First-principles data

trigonal BaLa2Te3 in P-3m1 was studied in PBEsol + SOC, where its λ_e-ph equals 0.28, its relative contribution of the three lowest phonon branches to λ equals 21 %, its superconducting T_c equals 0.00 K, its anisotropic T_c equals 0.00 K, its Sommerfeld constant γ including the electron-phonon factor (1 + λ) equals 9.3 mJ/(K² mol of formula units) and its electronic density of states N(E_F) for both spin directions equals 0.51 per eV per atom.
orthorhombic CaPdAl in Pbcm was studied in DFT-r2SCAN, where its λ_e-ph equals 0.24, its relative contribution of the three lowest phonon branches to λ equals 16 %, its superconducting T_c equals 0.00 K, its anisotropic T_c equals 0.00 K, its Sommerfeld constant γ including the electron-phonon factor (1 + λ) equals 3.0 mJ/(K² mol of formula units) and its electronic density of states N(E_F) for both spin directions equals 0.34 per eV per atom.
Within DFT-r2SCAN, monoclinic Sm3Ru2Ge4 in C2/m is found to have a λ_e-ph of 0.42, a relative contribution of the three lowest phonon branches to λ of 19 %, a T_c (superconducting, no 4f moments) of 0.36 K, an anisotropic-gap critical temperature with the 4f electrons treated as non-magnetic of 0.40 K, a critical temperature T_c from McMillan's formula with 4f magnetism ignored of 0.42 K and an Allen–Dynes T_c neglecting 4f magnetic moments of 0.42 K.
Within DFT-r2SCAN, tetragonal NbPd8 in I4/mmm is found to have a λ_e-ph of 0.17, a relative contribution of the three lowest phonon branches to λ of 26 %, a superconducting T_c of 0.00 K, an anisotropic T_c of 0.00 K, a Sommerfeld constant γ including the electron-phonon factor (1 + λ) of 15 mJ/(K² mol of formula units) and an electronic density of states N(E_F) for both spin directions of 0.62 per eV per atom.